DFT-PBEsol gives Mo3 W1 (space group P4/mmm, tetragonal) a volume of 15 Å³ per atom.
DFT-HSE06 predicts that a thin film exposing the (010) face of O2 Si1 (thickness ≈ 9 Å, S substituted for the outermost O) has a valence band maximum below the vacuum level of 6.8 eV.
SevenNet-l3i5 (machine-learned potential) gives a neutral Rh monovacancy in cubic Laves phase YRh2 (Y-rich case, periodic cell with 24 atoms) a formation energy of 0.8 eV.
DFT-PBEsol predicts that a substitutional S impurity at the Te site (site 2 of 6) in a sheet of Bi2 In1 Sb1 Te6 (1/12 substitution) (remark: doubtful) has an EA of 4.8 eV.
rev-vdW-DF2 predicts that a free-standing 2D crystal of Mo1 Te4 W1 (space group Pmma, orthorhombic) (2-layer slab) has an EA of 4.0 eV.
DFT-PBEsol gives As1 Au3 S3 (space group R3c, rhombohedral) a hole conductivity effective mass (directional harmonic mean) of 0.761 m0.
PET-MAD-S 1.6 (machine-learned potential) gives As1 Bi1 F10 (space group P4/m, tetragonal) (remark: doubtful: it includes the strain energy of another functional's geometry) a mixing energy relative to BiF5 and AsF5 in the I4/m structure of 38.58 meV atom⁻¹.
DFT-r2SCAN predicts that a free-standing 2D crystal of Ga2 Se1 Te1 (space group P3m1, trigonal) (2-layer slab) (remark: doubtful) has an EA of 3.7 eV.
DFT-PBEsol gives a (110) slab of zinc-blende SnC (5.3 Å layer with hydrogen surface passivation) a distance between the slab's top and bottom atomic planes, not counting H of 3.538 Å and a closest contact distance among atoms other than hydrogen of 2.156 Å.
DFT-r2SCAN gives a (001) slab of Mo1 W1 (space group P2_1/m, monoclinic) (film 20.5 angstroms in thickness) (remark: doubtful: it includes the strain energy of another functional's geometry) a surface energy σ of 3.7 J m⁻².
DFT-PBE gives a thin film exposing the (11-20) face of Ga2 P1 Sb1 (thickness ≈ 8 Å, Bi substituted for the outermost Sb) a mean nearest-neighbour distance of 2.446 Å, a distance between the outermost atomic planes of 7.503 Å and a distance from a substituted site to the nearest host atom in the film of 2.699 Å.
DFT-r2SCAN predicts that a (010) slab of Pb5 S3 Se2 (space group Immm, orthorhombic) (film 9.2 angstroms in thickness) has an EA of 3.4 eV.
HSE06@PBE gives neutral interstitial O in N8 Si5 Sn1 (space group R-3m, rhombohedral) (supercell size: 28 atoms) a calculated max. energy gap near EF of 3.552 eV and a calculated energy of the lowest unoccupied state relative to the highest occupied state of 3.552 eV.
DFT-HSE06 predicts that Al1 As6 Ga5 (space group P31m, trigonal) (remark: doubtful: it includes the strain energy of another functional's geometry) has a mixing energy relative to GaAs and AlAs in the P63mc structure of 1.043 meV atom⁻¹.
DFT-PBE gives a (101) slab of Bi2 O2 Se1 (space group I4/mmm, tetragonal) (film 7.5 angstroms in thickness) an EA of 3.0 eV.
SevenNet-l3i5 (machine-learned potential) gives Ca1 Ir1 S3 (space group Cmcm, orthorhombic) a B0 of 86 GPa.